First-principles data

- Ga2O2Sc5 [No. 74]: r2SCAN magnetization M 0.0 μB per atom
- Ba2NiO6W [No. 225]: r2SCAN+U magnetization M 0.0 μB per atom